DFT results

We ran optB86b-vdW on SrBiSe2F [P4/nmm] and found that its volume is 25.2 Å³ per atom.
We ran HSE on rhombohedral CdAlSbTe [R3m, #160] and found that its calculated direct band gap is 1.68 eV.
When cubic Pd6Cd2H [Fm-3m, #225] is calculated with r2SCAN with the coupling to phonons, the Sommerfeld constant from r2SCAN with any spin-orbit coupling correction included is 18.92 mJ/(mol K²).
When ZnBeTe2 [I-42d] is calculated with HSEsol, the calculated direct band gap is 2.69 eV, the calculated band gap with SOC is 2.36 eV, the density ρ is 5.53 g/cm³ and the ΔE vs. competing phases is 8 meV/atom.
When tetragonal Ag2HgGeSe4 [I-42m, #121] is calculated with HSE, the calculated energy gap is 0.52 eV.
We ran r²SCAN on tetragonal NdCoGe [P4/nmm, #129] and found that its compression modulus is 76 GPa.
We ran r2SCAN, intrinsic part, bands filled at 300 K on cubic LiThHg2 [Fm-3m, #225] and found that its unconventional spin Hall conductivity (r²SCAN, spin polarisation along the spin flow) is 0 ħ/e S/cm and its σSH (r2SCAN) is 99 ħ/e S/cm.
When monoclinic BeSnAsP [Cc, #9] is calculated with r2SCAN, from the elastic constants, the polycrystalline longitudinal sound velocity is 5.52 km s⁻¹, the S-wave velocity VS of the polycrystalline aggregate is 3.31 km s⁻¹ and the Debye temperature θD calculated from elastic constants is 392 K.
We ran HSE on tetragonal ZnInAlS4 [I-4, #82] and found that its calculated direct band gap is 3.33 eV.
When orthorhombic LaDyO3 [Pnma, #62] is calculated with r2SCAN, of the electrons alone, at long wavelengths, the Δn is 0.061 and the real part of the refractive index is 2.071.
We ran r²SCAN on orthorhombic Zn2AlO2N [Cmc2_1, #36] and found that its volume is 11.3 Å³ per atom.
We ran r²SCAN on the (100) surface of Sc2SiS [I41/amd] and found that its surface energy is 0.79 J m-2.
We ran G0W0 from r2SCAN on hexagonal Ti2SnN [P6_3/mmc, #194] and found that its inelastic lifetime τ of 2 eV electrons in the G0W0 approximation is 3.8 fs, its G0W0 electron inelastic mean free path at 2 eV is 1.1 nm, its G0W0 electron inelastic mean free path at 5 eV is 0.59 nm, its τh at 2 eV (G₀W₀) is 5.4 fs and its hot-hole inelastic mean free path λh at 2 eV from one-shot GW is 2.1 nm.
When rhombohedral Sb2Se3 is calculated with r2SCAN+D4, the enthalpy of formation is -0.27 eV per atom. As measured, Sb2Se3 (Pnma) has a formation enthalpy of -0.265 eV/atom (298 K, high-temperature calorimetry).
When tetragonal Sr5Ni2Sb [I4/mcm, #140] is calculated with r²SCAN, the volume is 32.4 Å³ per atom.
We ran r²SCAN on cubic Cu7Ag [Fm-3m, #225] and found that its r2SCAN product λ⟨ω²⟩ of EPC constant and mean square phonon frequency is 50 meV² and its logarithmic average phonon frequency ω_log in r2SCAN is 16.7 meV.
We ran r²SCAN on the (010) surface of NaCuZrS3 [Cmcm] (remark: may be polar) and found that its surface energy is 0.72 J m-2.
When 2H delafossite AuAlO2 is calculated with r²SCAN, the aa component of the lattice thermal conductivity tensor at 300 K (BTE with r2SCAN force constants) is 39.84 W m-1 K-1, the lattice contribution to the thermal conductivity along b at 300 K (Boltzmann transport, r2SCAN meta-GGA) is 39.84 W m-1 K-1, the κph ∥ c (300 K, BTE, r2SCAN) is 35.78 W m-1 K-1, the r2SCAN BTE mean free path Λ50 at 50% thermal conductivity accumulation at 300 K is 46.5 nm, the κL (avg., isotopically pure, 300 K, r2SCAN-BTE) is 38.53 W m-1 K-1 and the 4ph scattering rate Γ_4ph normalised by the total rate for heat-carrying modes at 300 K (BTE with r2SCAN force constants) is 11.3 %.
We ran r²SCAN on monoclinic Fe8Ga2Ge [C2/m, #12] and found that its density ρ is 8.04 g/cm³, its ΔE vs. competing phases is 44 meV/atom, its E_coh per atom is 4.33 eV per atom and its density of states at the Fermi energy is 0.48 per eV per atom.
When V2SiO5 [I41/amd] is calculated with r²SCAN (remark: without scattering by spins), the aa component of the lattice thermal conductivity tensor at 300 K (BTE with r2SCAN force constants) is 11.29 W m-1 K-1, the lattice contribution to the thermal conductivity along b at 300 K (Boltzmann transport, r2SCAN meta-GGA) is 11.29 W m-1 K-1, the κph ∥ c (300 K, BTE, r2SCAN) is 5.41 W m-1 K-1, the κL (avg., isotopically pure, 300 K, r2SCAN-BTE) is 9.34 W m-1 K-1 and the largest eigenvalue of κ_lat (r2SCAN, phonon BTE, T = 300 K) is 11.29 W m-1 K-1.
When tetragonal CuCd2GaTe4 [I-42m, #121] is calculated with HSE06+D3, the calculated direct band gap is 1.51 eV, the density ρ is 6.06 g/cm³ and the ΔE vs. competing phases is 22 meV/atom.
We ran r²SCAN on tetragonal K2Zn6O7 [P4_2/mnm, #136] and found that its density ρ is 4.96 g/cm³, its ΔE vs. competing phases is 6 meV/atom and its E_coh per atom is 3.61 eV per atom.
When orthorhombic CaTi2O4 [Cmcm, #63] is calculated with r²SCAN, the smallest principal plasma frequency ħω_p is 0.99 eV, the plasma frequency anisotropy ωp,mid/ωp,max along the principal axes is 0.71, the solar absorptance of a flat surface is 62 %, the T_vis (daylight, 10 nm thick film) is 55 %, the plasmonic quality factor −ε1/ε2 at 633 nm is 0.00 and the reflectivity R(λ = 633 nm) is 38 %.
When rhombohedral MgHfO3 [R3c, #161] is calculated with r²SCAN, the density ρ is 7.33 g/cm³, the ΔE vs. competing phases is 32 meV/atom and the E_coh per atom is 6.76 eV per atom.